Relaxed structures from a DFT study of Nb on Si's site at the C core of the Lomer edge dislocation in SiC (F-43m)

They can include metastable forms and reference structures, such as a clean host or a free molecule. Learned potentials proposed many of the starting structures, and made any amorphous part.

The defect in the dipole's cell (C280NbSi279, charge +1), relaxed in r2SCAN:
560
Lattice="15.3561 -15.482 -1.5404 15.3562 15.482 1.5401 0 0 12.3218" pbc="T T T"
Si 15.322 -13.818 0
C 16.972 -12.725 0
C 13.923 -12.65 0
Si 15.746 -9.398 0
Si 18.824 -9.447 -0.001
Si 12.737 -9.319 0
Si 9.729 -9.207 0
C 20.429 -8.357 -0.002
C 14.276 -8.266 0
C 17.312 -8.306 0
C 8.187 -8.197 0
C 11.27 -8.209 0
Si 6.65 -5.163 0
Si 9.725 -5.163 0
Si 12.731 -5.074 0
Si 15.724 -4.992 -0.001
Si 18.805 -4.955 -0.001
Si 21.929 -4.914 -0.003
Si 25.157 -4.914 -0.003
C 8.187 -4.178 0
C 5.179 -4.06 0
C 11.195 -4.06 0
C 14.16 -3.907 0
C 17.207 -3.861 0
C 20.328 -3.793 0.001
C 23.544 -3.754 -0.026
C 26.759 -3.793 0.001
Si 7.038 -1.042 0
Si 9.336 -1.042 0
Si 4.182 -0.678 0
Si 12.193 -0.678 0
Si 1.135 -0.582 -0.001
Si 15.24 -0.582 -0.001
Si 18.334 -0.51 -0.003
Si 28.753 -0.51 -0.003
Si 21.492 -0.321 -0.017
Si 25.596 -0.321 -0.017
C 15.076 -14.904 1.541
Si 14.077 -11.561 1.541
Si 17.124 -11.633 1.54
C 18.76 -10.563 1.54
C 15.666 -10.49 1.54
C 12.679 -10.375 1.541
Si 8.187 -7.184 1.54
Si 11.271 -7.188 1.54
Si 14.284 -7.198 1.54
Si 17.318 -7.197 1.54
Si 20.422 -7.218 1.54
Si 23.544 -7.222 1.54
C 6.641 -6.178 1.54
C 9.734 -6.178 1.54
C 12.776 -6.12 1.54
C 15.784 -6.084 1.54
C 18.862 -6.078 1.54
C 21.981 -6.048 1.54
Si 8.187 -3.176 1.54
Si 5.253 -3.018 1.54
Si 11.121 -3.018 1.54
Si 14.031 -2.823 1.54
Si 17.072 -2.76 1.54
Si 20.195 -2.667 1.54
Si 26.892 -2.667 1.54
Nb 23.543 -2.425 1.54
C 6.772 -2.05 1.54
C 9.602 -2.05 1.54
C 3.935 -1.758 1.54
C 12.44 -1.759 1.54
C 15.452 -1.669 1.54
C 18.527 -1.609 1.54
C 28.56 -1.608 1.54
C 21.637 -1.414 1.541
C 25.45 -1.414 1.54
Si 6.237 1.434 1.54
Si 10.138 1.433 1.54
Si 3.052 1.597 1.54
Si 13.323 1.597 1.54
Si 16.41 1.664 1.54
Si 19.426 1.769 1.54
Si 27.662 1.77 1.54
Si 22.255 2.092 1.54
Si 24.833 2.093 1.541
C 8.187 2.409 1.54
C 4.782 2.655 1.54
C 11.593 2.654 1.54
C 14.759 2.756 1.54
C 17.809 2.832 1.54
C 20.699 3.047 1.54
C 26.389 3.048 1.54
C 23.544 3.325 1.541
Si 6.62 5.94 1.539
Si 9.755 5.94 1.539
Si 12.907 6.034 1.539
Si 15.985 6.083 1.54
Si 18.994 6.162 1.54
Si 22.002 6.275 1.54
C 8.188 7.108 1.539
C 11.302 7.125 1.538
C 14.419 7.175 1.54
C 17.455 7.216 1.54
C 20.46 7.273 1.54
Si 18.999 10.408 1.54
Si 12.926 10.528 1.538
Si 16.007 10.49 1.54
C 14.524 11.621 1.54
C 17.571 11.575 1.54
Si 15.32 -13.818 3.082
C 16.972 -12.725 3.081
C 13.922 -12.649 3.083
Si 15.746 -9.398 3.081
Si 18.824 -9.447 3.081
Si 12.737 -9.319 3.081
Si 9.729 -9.206 3.081
C 20.429 -8.357 3.082
C 14.276 -8.266 3.081
C 17.312 -8.306 3.081
C 8.187 -8.196 3.081
C 11.27 -8.208 3.081
Si 6.65 -5.163 3.081
Si 9.725 -5.163 3.081
Si 12.731 -5.074 3.081
Si 15.724 -4.992 3.081
Si 18.805 -4.955 3.082
Si 21.929 -4.914 3.083
Si 25.158 -4.914 3.083
C 8.187 -4.178 3.081
C 5.179 -4.06 3.081
C 11.195 -4.06 3.08
C 14.16 -3.907 3.08
C 17.207 -3.861 3.08
C 20.328 -3.793 3.079
C 23.544 -3.754 3.105
C 26.759 -3.793 3.079
Si 7.038 -1.042 3.081
Si 9.336 -1.041 3.08
Si 4.182 -0.678 3.081
Si 12.193 -0.678 3.08
Si 1.135 -0.582 3.081
Si 15.24 -0.582 3.081
Si 18.334 -0.51 3.083
Si 28.754 -0.51 3.083
Si 21.492 -0.321 3.097
Si 25.596 -0.321 3.098
C 5.9 0.377 3.08
C 10.475 0.376 3.08
C 2.804 0.515 3.081
C 13.571 0.515 3.08
C 16.655 0.577 3.081
C 19.738 0.686 3.088
C 27.35 0.687 3.088
C 22.723 1.066 3.078
C 24.365 1.067 3.078
Si 8.188 3.574 3.08
Si 4.907 3.759 3.08
Si 11.468 3.758 3.08
Si 14.607 3.849 3.08
Si 17.654 3.92 3.082
Si 20.608 4.102 3.081
Si 26.48 4.103 3.081
Si 23.544 4.291 3.081
C 6.596 4.782 3.08
C 9.779 4.782 3.08
C 12.971 4.919 3.08
C 16.065 4.992 3.081
C 19.053 5.107 3.081
C 22.013 5.269 3.081
C 25.075 5.269 3.081
Si 11.309 8.264 3.08
Si 14.413 8.285 3.08
Si 17.447 8.284 3.08
Si 20.46 8.294 3.081
C 9.75 9.434 3.08
C 12.869 9.404 3.08
C 15.946 9.398 3.08
C 18.955 9.362 3.081
Si 14.659 12.722 3.08
Si 17.7 12.659 3.08
C 16.279 13.813 3.08
C 15.07 -14.906 4.621
Si 14.077 -11.561 4.622
Si 17.124 -11.633 4.621
C 18.76 -10.562 4.621
C 15.666 -10.49 4.622
C 12.678 -10.375 4.621
Si 8.187 -7.184 4.621
Si 11.271 -7.187 4.621
Si 14.284 -7.197 4.621
Si 17.32 -7.196 4.621
Si 20.425 -7.213 4.623
Si 23.544 -7.216 4.621
C 6.641 -6.178 4.621
C 9.734 -6.178 4.621
C 12.777 -6.119 4.621
C 15.785 -6.084 4.621
C 18.863 -6.077 4.622
C 21.981 -6.044 4.625
Si 8.187 -3.176 4.621
Si 5.252 -3.018 4.621
Si 11.123 -3.018 4.621
Si 14.036 -2.823 4.621
Si 17.088 -2.759 4.621
Si 20.244 -2.666 4.622
Si 26.844 -2.666 4.622
Si 23.544 -2.499 4.64
C 6.771 -2.05 4.621
C 9.603 -2.05 4.621
C 3.932 -1.759 4.621
C 12.443 -1.759 4.62
C 15.46 -1.67 4.62
C 18.553 -1.61 4.62
C 28.534 -1.61 4.619
C 21.759 -1.469 4.617
C 25.329 -1.469 4.617
Si 6.237 1.434 4.621
Si 10.138 1.433 4.621
Si 3.051 1.597 4.621
Si 13.324 1.597 4.621
Si 16.411 1.664 4.622
Si 19.427 1.769 4.628
Si 27.661 1.769 4.627
Si 22.254 2.089 4.624
Si 24.834 2.09 4.624
C 8.187 2.409 4.621
C 4.782 2.655 4.621
C 11.594 2.654 4.621
C 14.76 2.756 4.621
C 17.809 2.832 4.623
C 20.699 3.047 4.621
C 26.388 3.048 4.621
C 23.544 3.322 4.62
Si 6.62 5.94 4.621
Si 9.755 5.94 4.621
Si 12.907 6.034 4.621
Si 15.985 6.083 4.621
Si 18.994 6.162 4.621
Si 22.002 6.275 4.621
C 8.188 7.108 4.621
C 11.303 7.125 4.622
C 14.419 7.175 4.621
C 17.455 7.216 4.621
C 20.461 7.273 4.621
Si 18.999 10.408 4.621
Si 12.926 10.528 4.622
Si 16.007 10.49 4.621
C 14.524 11.621 4.62
C 17.571 11.575 4.621
Si 15.317 -13.82 6.161
C 13.919 -12.652 6.161
C 16.97 -12.726 6.161
Si 15.747 -9.397 6.161
Si 18.825 -9.446 6.162
Si 12.737 -9.319 6.161
Si 9.729 -9.207 6.161
C 20.43 -8.355 6.163
C 14.276 -8.266 6.161
C 17.313 -8.305 6.161
C 8.187 -8.196 6.161
C 11.27 -8.208 6.161
Si 6.649 -5.163 6.161
Si 9.725 -5.163 6.161
Si 12.733 -5.073 6.161
Si 15.727 -4.99 6.161
Si 18.814 -4.95 6.161
Si 21.958 -4.879 6.16
Si 25.129 -4.879 6.16
C 8.187 -4.178 6.161
C 5.178 -4.06 6.161
C 11.196 -4.06 6.161
C 14.162 -3.907 6.161
C 17.212 -3.86 6.161
C 20.336 -3.789 6.16
C 26.751 -3.789 6.16
C 23.544 -3.687 6.156
Si 7.038 -1.041 6.161
Si 9.336 -1.041 6.161
Si 4.18 -0.678 6.161
Si 12.195 -0.679 6.161
Si 1.13 -0.583 6.161
Si 15.245 -0.583 6.161
Si 18.348 -0.514 6.162
Si 28.74 -0.513 6.162
Si 21.54 -0.354 6.165
Si 25.548 -0.354 6.165
C 5.899 0.376 6.161
C 10.476 0.376 6.161
C 2.801 0.514 6.161
C 13.574 0.514 6.161
C 16.661 0.576 6.161
C 19.756 0.675 6.162
C 27.332 0.675 6.161
C 22.725 1.069 6.161
C 24.362 1.069 6.161
Si 8.188 3.574 6.161
Si 4.907 3.759 6.161
Si 11.468 3.758 6.161
Si 14.607 3.849 6.161
Si 17.654 3.92 6.163
Si 20.608 4.102 6.162
Si 26.479 4.102 6.162
Si 23.544 4.29 6.162
C 6.596 4.783 6.161
C 9.779 4.782 6.161
C 12.971 4.919 6.161
C 16.065 4.992 6.162
C 19.053 5.107 6.161
C 22.013 5.269 6.161
C 25.074 5.269 6.161
Si 11.307 8.269 6.163
Si 14.411 8.286 6.161
Si 17.447 8.284 6.161
Si 20.459 8.295 6.161
C 9.75 9.438 6.165
C 12.869 9.405 6.161
C 15.946 9.398 6.161
C 18.954 9.362 6.161
Si 14.643 12.723 6.161
Si 17.695 12.66 6.161
C 16.271 13.812 6.161
C 15.07 -14.906 7.701
Si 14.077 -11.561 7.7
Si 17.124 -11.633 7.701
C 18.76 -10.563 7.701
C 15.666 -10.49 7.701
C 12.678 -10.375 7.701
Si 8.187 -7.183 7.701
Si 11.272 -7.187 7.701
Si 14.285 -7.197 7.701
Si 17.322 -7.194 7.701
Si 20.431 -7.205 7.701
Si 23.544 -7.207 7.701
C 6.641 -6.178 7.701
C 9.734 -6.178 7.701
C 12.777 -6.119 7.701
C 15.787 -6.083 7.701
C 18.866 -6.075 7.701
C 21.989 -6.031 7.701
Si 8.187 -3.176 7.701
Si 5.251 -3.018 7.701
Si 11.123 -3.018 7.701
Si 14.037 -2.823 7.701
Si 17.091 -2.759 7.701
Si 20.249 -2.664 7.701
Si 26.838 -2.664 7.701
Si 23.544 -2.521 7.701
C 6.771 -2.05 7.701
C 9.603 -2.05 7.701
C 3.931 -1.759 7.701
C 12.444 -1.759 7.701
C 15.462 -1.671 7.701
C 18.556 -1.611 7.701
C 28.531 -1.611 7.701
C 21.768 -1.477 7.701
C 25.32 -1.477 7.701
Si 6.236 1.433 7.701
Si 10.139 1.433 7.701
Si 3.05 1.596 7.701
Si 13.325 1.596 7.701
Si 16.414 1.662 7.701
Si 19.434 1.762 7.701
Si 27.654 1.762 7.701
Si 22.254 2.089 7.701
Si 24.833 2.089 7.702
C 8.188 2.409 7.701
C 4.781 2.654 7.701
C 11.594 2.654 7.701
C 14.761 2.755 7.701
C 17.813 2.83 7.701
C 20.7 3.048 7.701
C 26.388 3.048 7.701
C 23.544 3.323 7.701
Si 6.621 5.942 7.702
Si 9.754 5.942 7.701
Si 12.906 6.036 7.702
Si 15.984 6.084 7.701
Si 18.994 6.163 7.701
Si 22.002 6.275 7.702
C 8.188 7.111 7.702
C 11.301 7.127 7.703
C 14.418 7.176 7.701
C 17.455 7.216 7.701
C 20.461 7.273 7.701
Si 18.998 10.409 7.701
Si 12.917 10.533 7.701
Si 16.003 10.492 7.701
C 14.519 11.622 7.701
C 17.568 11.575 7.701
Si 15.32 -13.818 9.24
C 16.971 -12.726 9.241
C 13.922 -12.649 9.239
Si 15.747 -9.398 9.241
Si 18.825 -9.446 9.24
Si 12.737 -9.319 9.241
Si 9.729 -9.206 9.241
C 20.43 -8.355 9.239
C 14.276 -8.266 9.241
C 17.313 -8.306 9.241
C 8.187 -8.196 9.242
C 11.271 -8.208 9.241
Si 6.649 -5.163 9.242
Si 9.725 -5.163 9.242
Si 12.733 -5.073 9.241
Si 15.727 -4.99 9.241
Si 18.814 -4.95 9.241
Si 21.958 -4.879 9.241
Si 25.129 -4.879 9.241
C 8.187 -4.178 9.242
C 5.178 -4.06 9.242
C 11.196 -4.06 9.241
C 14.162 -3.907 9.241
C 17.212 -3.86 9.241
C 20.336 -3.789 9.242
C 26.751 -3.789 9.242
C 23.544 -3.687 9.245
Si 7.038 -1.041 9.241
Si 9.336 -1.041 9.241
Si 4.18 -0.678 9.241
Si 12.195 -0.679 9.241
Si 1.13 -0.583 9.241
Si 15.245 -0.583 9.241
Si 18.348 -0.514 9.241
Si 28.74 -0.513 9.24
Si 21.54 -0.354 9.237
Si 25.548 -0.354 9.237
C 5.899 0.376 9.241
C 10.476 0.376 9.241
C 2.801 0.514 9.242
C 13.574 0.514 9.241
C 16.661 0.576 9.241
C 19.756 0.674 9.241
C 27.332 0.675 9.24
C 22.725 1.069 9.242
C 24.362 1.069 9.242
Si 8.188 3.575 9.241
Si 4.908 3.759 9.241
Si 11.467 3.759 9.241
Si 14.607 3.849 9.241
Si 17.654 3.92 9.24
Si 20.608 4.102 9.241
Si 26.479 4.102 9.241
Si 23.544 4.29 9.241
C 6.597 4.783 9.241
C 9.778 4.783 9.241
C 12.971 4.919 9.241
C 16.065 4.992 9.241
C 19.053 5.107 9.241
C 22.013 5.269 9.242
C 25.074 5.269 9.242
Si 11.3 8.277 9.241
Si 14.409 8.288 9.241
Si 17.445 8.285 9.241
Si 20.459 8.295 9.242
C 12.866 9.407 9.241
C 15.944 9.399 9.241
C 18.954 9.363 9.241
C 9.742 9.451 9.241
Si 14.64 12.724 9.241
Si 17.693 12.66 9.241
C 16.269 13.812 9.241
C 15.076 -14.904 10.781
Si 14.077 -11.561 10.78
Si 17.125 -11.633 10.781
C 18.76 -10.562 10.781
C 15.666 -10.49 10.781
C 12.679 -10.375 10.781
Si 8.187 -7.184 10.782
Si 11.271 -7.187 10.782
Si 14.284 -7.198 10.781
Si 17.319 -7.196 10.781
Si 20.424 -7.213 10.778
Si 23.544 -7.216 10.78
C 6.641 -6.178 10.782
C 9.734 -6.178 10.782
C 12.777 -6.12 10.782
C 15.785 -6.084 10.781
C 18.863 -6.077 10.781
C 21.981 -6.044 10.776
Si 8.187 -3.176 10.782
Si 5.252 -3.018 10.782
Si 11.123 -3.018 10.782
Si 14.036 -2.823 10.781
Si 17.088 -2.759 10.781
Si 20.243 -2.666 10.78
Si 26.844 -2.666 10.78
Si 23.544 -2.5 10.762
C 6.771 -2.05 10.782
C 9.603 -2.05 10.781
C 3.932 -1.759 10.782
C 12.443 -1.759 10.782
C 15.46 -1.67 10.782
C 18.553 -1.611 10.783
C 28.534 -1.61 10.782
C 21.758 -1.47 10.786
C 25.329 -1.469 10.786
Si 6.237 1.433 10.781
Si 10.138 1.433 10.781
Si 3.051 1.597 10.781
Si 13.324 1.596 10.781
Si 16.411 1.663 10.78
Si 19.426 1.768 10.775
Si 27.661 1.769 10.774
Si 22.254 2.089 10.779
Si 24.834 2.09 10.779
C 8.188 2.409 10.781
C 4.782 2.654 10.781
C 11.593 2.654 10.781
C 14.76 2.756 10.781
C 17.809 2.832 10.779
C 20.699 3.047 10.781
C 26.388 3.048 10.781
C 23.544 3.322 10.783
Si 6.621 5.942 10.781
Si 9.754 5.942 10.78
Si 12.906 6.036 10.78
Si 15.984 6.084 10.781
Si 18.994 6.162 10.781
Si 22.002 6.275 10.782
C 8.188 7.111 10.78
C 11.301 7.127 10.779
C 14.418 7.176 10.781
C 17.455 7.216 10.781
C 20.46 7.273 10.782
Si 18.998 10.409 10.782
Si 12.917 10.533 10.781
Si 16.003 10.492 10.781
C 14.519 11.622 10.781
C 17.568 11.575 10.782
C 5.9 0.377 12.322
C 10.475 0.376 12.321
C 2.804 0.515 12.322
C 13.571 0.515 12.321
C 16.655 0.577 12.321
C 19.738 0.686 12.314
C 27.35 0.687 12.314
C 22.723 1.066 12.325
C 24.365 1.067 12.325
Si 8.188 3.574 12.321
Si 4.908 3.759 12.321
Si 11.467 3.758 12.321
Si 14.607 3.849 12.321
Si 17.654 3.92 12.321
Si 20.608 4.102 12.321
Si 26.48 4.103 12.321
Si 23.544 4.291 12.322
C 6.596 4.782 12.321
C 9.779 4.782 12.321
C 12.971 4.919 12.321
C 16.065 4.992 12.321
C 19.052 5.107 12.322
C 22.013 5.269 12.322
C 25.075 5.269 12.322
Si 11.307 8.269 12.318
Si 14.412 8.286 12.321
Si 17.446 8.284 12.321
Si 20.459 8.295 12.322
C 9.75 9.438 12.316
C 12.869 9.405 12.321
C 15.946 9.398 12.321
C 18.954 9.362 12.322
Si 14.643 12.723 12.321
Si 17.695 12.66 12.322
C 16.271 13.812 12.322
